| formula | space group | system | method | remark | result |
|---|---|---|---|---|---|
| wurtzite-type Zn0.67Mg0.33O containing Sn at 2.08% of cation sites and charge-balancing cation vacancies at 2.08% of cation sites | - | stress-free, one quasi-random Zn30Mg16SnO48 cell, single domain | PBEsol | the same calculation in r2SCAN+rVV10 missed its lab check; uncertain, as one strain is very soft; linear only in small strains | 31 component of the piezoelectric strain tensor d -12.6 pm/V; 15 component of the piezoelectric strain tensor d -10.4 pm/V |
| H interstitial in amorphous In2O3 | - | 180-atom sample no. 7 | HSE06 (relaxed in HSE06) + transition-state theory with r2SCAN prefactors | a learned potential made the glass; the activation energy is too high, to judge by measurements | log10 of the defect diffusion coefficient in cm²/s for charge state +1 at 100 °C -18.4; log10 of the defect diffusion coefficient in cm²/s for charge state +1 at 200 °C -14.8; log10 of the defect diffusion coefficient in cm²/s for charge state +1 at 300 °C -12.5; log10 of the defect diffusion coefficient in cm²/s for charge state +1 at 400 °C -10.9 |
| Σ37 (610)[001] symmetric tilt grain boundary in fcc Cu | - | - | r2SCAN | this method missed its lab check | grain boundary formation energy 0.888 J m-2; V_exc per unit area 0.17 Å |
| hydroxylated monoclinic ZrO2(-111), with 4.5 bridging OH per nm² | - | reaction O-H* + Ru(EtCp)2 → O-Ru(EtCp)* + EtCpH (Ru(EtCp)2 = bis(ethylcyclopentadienyl)ruthenium) at a full inhibitor layer of butylphosphonic acid (bound by BuPO3H2 + OH* → PC4H10O3* + H2O; 4.5 per nm²), less one molecule per cell,, 1.33 nm² cell | ωB97M-V//r2SCAN+rVV10 | not checked against measurements; from a constrained structure, not a true saddle; the reference layer relaxed to a lower form | ΔE‡ relative to the separated reactants 4.50 eV; activation barrier from the adsorbed state 5.62 eV; ΔE‡ shift of the TS level by the inhibitor (inhibited − uninhibited, best site on each) 3.49 eV |
| Zn-Ta co-doped wurtzite AlN with 16.7% Zn and 8.33% Ta on the cation sites | - | stress-free, one quasi-random Al36Zn8Ta4N48 cell | r2SCAN | the same calculation in r2SCAN+rVV10 missed its lab check | ion-clamped dielectric constant perpendicular to c 4.81; out-of-plane optical dielectric constant (parallel to c) 5.08 |
| amorphous HfO2 with 6.7×10¹⁴ OH/cm² | - | reaction O-H* + Hf(MeCp)2Me2 → O-Hf(MeCp)Me2* + MeCpH (Hf(MeCp)2Me2 = dimethylbis(methylcyclopentadienyl)hafnium) at a full inhibitor layer of butanethiol (bound by BuSH + OH* → C4H9S* + H2O; 3.3 per nm²), 1.19 nm² cell, gas at 10 Pa | transition-state theory on HSE06-D3(BJ)//r2SCAN+rVV10 | not checked against measurements; a higher saddle may lie on the way; a surface atom is drawn up, over an unknown barrier; an unconfirmed saddle; one patch of a glass that a learned potential made; with estimated vibrations | decadic logarithm of the rate coefficient in s⁻¹ for reaction out of the adsorbed state at 250 °C -17.1 |
| cubic NiP2 | Pa-3 | r2SCAN structure | PBEsol | it has a gap, or nearly one, in some functional, so may be no metal | product of bulk resistivity and electron mean free path, ρ₀λ, for constant mean free path 87.5 ×10⁻¹⁶ Ω m² |
| a-InGaZnO4 at a low density of 4.75 g/cm³ | - | O atom (bonded to 2 Ga and 1 Zn; 2.79 Å from the defect) at an O vacancy holding one H (charge -1; as H on metal; the missing O was bonded to 1 In, 1 Ga and 1 Zn; nearest metals Zn at 1.6 Å, Ga at 2.0 Å, In at 2.5 Å, Ga at 3.2 Å and Zn at 3.7 Å) | HSE06 on r2SCAN geometries | such values missed their lab check; a learned potential made the glass; metals trap two of the electrons, and in HSE06 such forms are almost never as stable as charge +1 | ¹⁷O C_Q 5.07 MHz |
| the aqueous reaction NH2OH + GeH2(GeH3)2 → GeH2(GeH3)(ONH2) + GeH4 | - | undissociated molecules at 1 mol/L in pure water, no explicit solvent | ωB97M-V/SMD//B3LYP-D4 | checked against only a few measurements | Gibbs free energy change for the reaction at 25 °C 14.6 kJ mol⁻¹; electronic reaction energy 23.2 kJ mol⁻¹ |
| (111) surface of iridium with 25% of its fcc hollows occupied by oxygen in a 2×2 superstructure | - | B atom (bonded to 3 Cl, and to O of the surface) of intact adsorbed BCl3, coverage 0.98 per nm² | PBEsol ΔSCF on r2SCAN+rVV10 geometries | not checked against measurements; partly dissociated, with a bond stretched by over 18%; a bond of the surface opens | B 1s chemical shift from boron bonded to 3 Cl in the free BCl3 molecule, vacuum-referenced by adding the adsorbate-free surface's work function -3.02 eV |
| amorphous Ta2O5 with 4.7×10¹⁴ OH/cm² | - | reaction O-H* + Ru(tmm)(CO)3 → O-Ru(CO)3(tmm·H)* (Ru(tmm)(CO)3 = tricarbonyl(trimethylenemethane)ruthenium) at a full inhibitor layer of bis(dimethylamino)dimethylsilane (bound by SiMe2(NMe2)2 + H* → SiC4H12N* + C2H7N; 3.1 per nm²), less one molecule per cell,, 1.27 nm² cell | optB88-vdW//r2SCAN+rVV10 | not checked against measurements; from a constrained structure, not a true saddle; one patch of a glass that a learned potential made; the slab has a lower form | ΔE‡ relative to the separated reactants 0.48 eV; activation barrier from the adsorbed state 1.17 eV; ΔE‡ shift of the TS level by the inhibitor (inhibited − uninhibited, best site on each) 0.41 eV |
| gas-phase reaction Al(CH3)2F → Al(CH2)F + CH4 | - | - | transition-state theory on CCSD(T)//PBE0-D3(BJ) with Lindemann falloff | the same calculation in ωB97M-V missed its lab check on main-group rates | log₁₀ of the unimolecular rate constant k_uni (s⁻¹) at 300 °C in 100 Pa of N2 -18.3 |
| cobalt monosilicide | P213 | isolated 0.66 nm thick (100) slab, 12 atomic layers, both faces Co/Si-terminated and cut 0.87 Å above the next Co/Si layer, with 5.2 O atoms/nm² adsorbed in an ordered layer on the top face | r2SCAN | magnetic here, unlike the bulk, perhaps spuriously | largest local magnetic moment on any atom 0.91 μ_B; min. on-site moment μ_min (negative if antiparallel to μ_max) -0.04 μ_B; sum of local magnetic moments per 13-atom cell 2.87 μ_B |
| amorphous silicon oxycarbide with 9% C and no H (modelled as Si42C10O64) | - | one CH4 molecule, at one cell's bottleneck, in a ring of 8 Si, 2 C and 6 O atoms, centred 1.42 Å from the nearest atom of the undisturbed glass, closest contact H to O 2.03 Å | r2SCAN+rVV10 | not checked against measurements; the glass is a bond-switching model | bottleneck energy of the easiest permeation path through the glass, relative to the permeant in vacuum 4.46 eV; diffusion barrier (highest point on the lowest-barrier path through the glass, relative to the lowest-energy site) 4.83 eV; zero-point vibrational energy correction to the permeation barrier height 0.20 eV |
| methylated a-SiO2 (SiOCH model) with 2.8 Si-CH3 and 1.4 OH per nm² | - | reaction O-H* + RuCp2 → O-Ru(C5H5)* + CpH (RuCp2 = bis(cyclopentadienyl)ruthenium) at a full inhibitor layer of butylphosphonic acid (bound by BuPO3H2 + OH* → PC4H10O3* + H2O; 0.7 per nm²), 1.45 nm² cell, gas at 10 Pa | transition-state theory on ωB97M-V//r2SCAN+rVV10 | not checked against measurements; one patch of a glass that a learned potential made; the slab may have a lower form; with estimated vibrations | decadic logarithm of the rate coefficient in s⁻¹ for reaction out of the adsorbed state at 250 °C -15.1 |
| initially clean Ge(100)-p(2×2) with buckled dimers after adsorption of 1.6 HF molecules per nm² | - | removal of one surface atom as GeF(g), 1.28 nm² cell | r2SCAN+rVV10 | not checked against measurements; an upper bound | lowest-energy removal cost among the sites examined, any ligands taken off the surface 4.83 eV |